1. ordered Mg0.25Zn0.75Se (P-43m, #215), Sb at the Se position (SbSe), ordered alloy: G₀W₀@r2SCAN + r2SCAN relaxation energies (remark: the host's gap may be too narrow; not converged with the cell's size; not checked against measurements) acceptor ionization energy (0/−) 1.53 eV
2. α-aluminum oxide, H–Zr defect pair (H_i–Zr_Al), lowest formation energy configuration for each q: r²SCAN (remark: the pair may not be bound; not checked against measurements) E(2+/0) - E_VBM 3.36 eV, pressure coefficient of ε(+2/0) − EV -11 meV/GPa, pressure coefficient of the (+2/0) transition level relative to the conduction band, as depth below the CBM 61 meV/GPa
3. 4H-silicon carbide, Cl–Be defect pair (ClC–BeSi), lowest formation energy configuration for each q: r²SCAN (remark: its two charges lie on unlike sites or axes; not checked against measurements) E(+/0) - E_VBM 2.03 eV, pressure coefficient of ε(+1/0) − EV 8 meV/GPa, pressure coefficient of the (+1/0) transition level relative to the conduction band, as depth below the CBM -5 meV/GPa
4. diamond cubic silicon, O–S defect pair (O_i–S_Si), total magnetization (μB): 1 for q = +1, 0 for q = 0, metastable minimum for q = 0: DD-r2SCAN E(+/0) - E_VBM 0.91 eV, donor ionization energy (+/0) 0.24 eV
5. rutile titanium dioxide (P4_2/mnm, #136), Ir at the Ti position (IrTi), N↑ − N↓ equivalent to 1 μB at q = 0 and 0 μB at q = -1: r²SCAN (remark: depends on the cell's size; this method missed its lab check) acceptor ionization energy (0/−) 1.23 eV, E_CBM - E(0/−) 0.98 eV
6. Rh atom inserted into amorphous TeO2, ensemble mean over amorphous models, lowest-energy site in each: HSE06 on r2SCAN geometries (remark: not checked against measurements; a learned potential made the glass) E(3+/+) - E_VBM 1.68 eV, E(+/−) - E_VBM 2.22 eV
7. N on O's site in amorphous In-Zn oxide (In:Zn = 2:1), at an O site originally bonded to Zn at 1.94 Å, Zn at 2.03 Å, In at 2.19 Å, In at 2.20 Å: r²SCAN (remark: a learned potential made the glass; not checked against measurements, and a related check on crystals missed; one site in one model; in a larger cell the conduction band may take its electrons) E(+/−) - E_VBM 0.64 eV
8. rhombohedral LAO (R-3c, #167), La vacancy (VLa), N↑ − N↓ equivalent to 5 μB at q = +2 and 4 μB at q = +1: HISS (remark: this method missed its lab check) E(2+/+) - E_VBM 0.66 eV, E_CBM - E(2+/+) 5.50 eV
9. Ni_i in a-SiBCN:H (8% H), ensemble mean over amorphous models, lowest-energy site in each: DD-PBE0 on r2SCAN geometries (remark: not checked against measurements; the glass is a bond-switching model; the guest binds to a flaw of the glass in some cells; charge or spin leaves the guest in some cells) E(+/0) - E_VBM 2.07 eV
10. c-boron arsenide, vanadium at the B position, total magnetization (μB): 2 for q = 0, 3 for q = -1, metastable minimum for q = -1: HISS (remark: this method missed its lab check) acceptor ionization energy (0/−) 1.74 eV, E_CBM - E(0/−) 0.41 eV
11. wurtzite AlN (P63mc), Be on Al's site next to interstitial H, net spin 1 μB at charge -1 and 0 μB at charge -2: r²SCAN (remark: one charge is never the lowest (negative U); the pair isn't bound at some charges; this method missed its lab check) E(−/2−) - E_VBM 2.41 eV, E_CBM - E(−/2−) 2.49 eV
12. wurtzite beryllium oxide (P6_3mc, #186), Sc at the Be position (ScBe): G₀W₀@r2SCAN + r2SCAN relaxation energies (remark: less sure for a partly filled d or f shell; the host's gap may be too narrow; not converged with the cell's size; not checked against measurements) E(+/0) - E_VBM 7.70 eV